Q: What does r²SCAN+rVV10 give for a 3-atom Ag cluster on bare Si(100), with buckled dimers (p(2×2)) (lowest heaped or upright form) (remark: the heaped form may be barely stable, or a saddle)?
A: The smallest Ag-Ag separation within the cluster is 2.63 Å, the minimum distance to surface Si atoms is 2.40 Å, the total Bader charge of the cluster is -0.18 e, the net Hirshfeld spin moment of the cluster is 0.0 μB and the metal–support adhesion energy of the whole cluster, with the free cluster held in its adsorbed shape (positive if bound) is 4.16 eV.

Q: What does r²SCAN+rVV10 give for the reaction Al(CH3)3(g) + H* → Al(CH3)2* + CH4(g) (exchange with a surface group; the two bonds swap partners) at a surface C atom at a step's edge on H-covered 4H-SiC(0001) surface with steps one bilayer high (cell cross-section 2.62 nm² parallel to the surface)?
A: The difference in zero-point energy between the transition state and the adsorbed state is -0.08 eV, the ZPE(TS) − ZPE(separated reactants) is -0.04 eV, the ΔZPE_ads before reaction is 0.05 eV and the ZPE correction to the reaction energy, separated reactants → separated products is 0.03 eV.

Q: What does BEEF-vdW on rev-vdW-DF2 geometries give for an ordered monolayer of the aminosilane C6H17NSi (O-H* + R-SiMe2(NMe2) → O-SiMe2R* + HNMe2, R = ethyl) on α-quartz SiO2(0001) with 9.7 geminal silanols per nm² (3.25 molecules per nm², 2 per cell) (remark: this kind of calculation missed its lab check; such changes were mostly too negative)?
A: The vacuum level shift ΔE_vac on coating, excluding band bending is -1.25 eV.

Q: What does binary-encounter-Bethe (BEB) theory on Hartree-Fock orbitals with an ωB97M-V threshold give for gaseous Si(tBu)Cl2 (name: (tert-butyl)dichlorosilicon) (remark: not checked against measurements)?
A: The total EI cross section (50 eV) is 18.3 Å², the total EI cross section (70 eV) is 19.3 Å², the total EI cross section (100 eV) is 18.7 Å², the total EI cross section (200 eV) is 14.5 Å², the total EI cross section (500 eV) is 8.39 Å² and the total EI cross section (1000 eV) is 5.04 Å².

Task: estimate the LDA on PBEsol geometries result for randomly placed V atoms on Si sites in VSi2 (P6222) (3.2 per 100 lattice sites, or 5% of the Si sites).
Answer: DOS at E_F 0.59 states/(eV atom)

Task: estimate the DFT-PBEsol result for the P21/c phase of ZrO2 (pinned to the (001) surface mesh of the polar phase at -3% biaxial strain, own lowest-energy film orientation) (remark: not checked against measurements).
Answer: min(a_pc, b_pc, c_pc) 4.899 Å, intermediate-length cell edge in the pseudocubic setting 5.099 Å and longest pseudocubic axis 5.416 Å

Task: estimate the optB88-vdW//rev-vdW-DF2 result for CH2CC* dissociation into CHCC* and H* on the Si-terminated C49-TiSi2(021) surface (a < c < b) (remark: not checked against measurements).
Answer: reaction energy for separately adsorbed reactants and products -0.18 eV

Q: What does transition-state theory on optB88-vdW//r²SCAN+rVV10 give for the reaction Hf(NMe2)4 → C8H23HfN4* + H* (by C-H scission; Hf(NMe2)4 = tetrakis(dimethylamido)hafnium) at a full inhibitor layer of trimethoxy(propyl)silane (bound by Si(nPr)(OMe)3 → SiC5H13O2* + CH2O* + ½ H2; 2.0 per nm²) on bare tungsten(110) (1.48 nm² supercell, gas pressure 10 Pa) (remark: not checked against measurements; an unconfirmed saddle; assumes that the H is carried off; the inhibitors move aside, over an unknown barrier; with estimated vibrations)?
A: The log10 of the net rate per site in s⁻¹ at 150 °C, ignoring competing reactions is -10.7, the log10 of the net rate per site in s⁻¹ at 250 °C, ignoring competing reactions is -10.0 and the log10 of the net rate per site in s⁻¹ at 350 °C, ignoring competing reactions is -9.4.

Task: estimate the ωB97M-V/SMD//B3LYP-D4 with no outer waters result for the reaction [In(H2O)6]³⁺ + NCS⁻ ⇌ [In(NCS)(H2O)5]²⁺ + H2O in aqueous solution (ligand, in any protonation state: thiocyanate) (remark: this method missed its lab check; the method's mean absolute error on like measurements is 8.1 log units).
Answer: log K for binding at 25 °C 8.9 and Δ_rG⦵(25 °C) -50.9 kJ mol⁻¹

Q: What does transition-state theory on HSE06//r²SCAN+rVV10 with r²SCAN+rVV10's prefactor give for a single Ru adatom on monolayer MoS2 under 3% of biaxial tension (remark: the same calculation in r2SCAN+rVV10 missed its lab check on barriers; the program warned about an electronic state)?
A: The rate constant k_hop(25 °C) per path, easiest direction is 0.45 s⁻¹, the rate constant k_hop(100 °C) per path, easiest direction is 190 s⁻¹, the rate constant k_hop(250 °C) per path, easiest direction is 180000 s⁻¹ and the rate constant k_hop(400 °C) per path, easiest direction is 8.4e+06 s⁻¹.

Q: What does DFT-r2SCAN give for a Zn atom (bonded to 4 O; 3.67 Å from the defect) at interstitial H (charge -1; as H on metal; nearest metals In at 1.9 Å, In at 2.0 Å, In at 2.2 Å, Zn at 2.9 Å and In at 3.5 Å) in amorphous In-Ga-Zn oxide (In:Ga:Zn = 5:1:6) (remark: not checked against measurements; a learned potential made the glass; usually not the lowest form at this charge; includes a lasting rearrangement of the glass; without the cell's charged background, about 0.2 eV higher per unit of positive charge; with the core hole its sign may differ)?
A: The Zn 1s binding energy shift without final-state effects, relative to the Zn average in the defect-free film is -0.01 eV and the initial-state ΔBE(Zn 1s) vs. the same atom without the defect is -0.04 eV.

Q: What does ωB97X-D3(BJ) give for the transition state of the gas-phase reaction Al(CH3CH(CH3)O)(CH3)2 + Si(OH)(CH3)(OSiH3)2 → Al(OSi(CH3)(OSiH3)2)(CH3CH(CH3)O)(CH3) + CH4 (singlet path; second reactant: a molecular model of a silanol beside a methyl; surface modeled: a low-k organosilicate)?
A: The length of the breaking Al–C bond is 2.10 Å, the MBO of the breaking Al–C bond is 0.74, the length of the breaking H–O bond is 1.16 Å, the MBO of the breaking H–O bond is 0.45, the bond-forming Al···O distance is 1.86 Å and the Mayer bond order of the incipient Al···O bond is 0.65.